DFT results

formula & space group & system & method & result \\
\hline
Ba2RhPdB2N2 & P-4m2 & - & r2SCAN & mean atomic volume 16 Å3/atom \\
Ni3GeN & Pm-3m & - & r2SCAN & mean atomic volume 11 Å3/atom \\
PtInSi4P3 & P1 & - & PBEsol & computed band gap 0.4 eV \\
Na5SbO5 & C2/c & (010) surface & r2SCAN & surface formation energy 0.4 J m⁻² \\
Mg₅Zn₂O₇ & #12 & - & HSE06 & computed band gap 5.1 eV \\
Nb5Si3P & P63/mcm & - & r2SCAN & modulus of rigidity (G) 89 GPa; E-modulus 231 GPa \\
NaMg₇GeV₁₅O₃₂ & #1 & - & r²SCAN+U & magnetic moment 0.0 μB/atom \\
huttonite (ThSiO₄) & - & copper in an interstitial position & r²SCAN, against HSE06's band edges & donor level below the CBM 1.72 eV; EA − EV 5.19 eV; energy separation between the deepest defect level and the nearest band edge 2.10 eV \\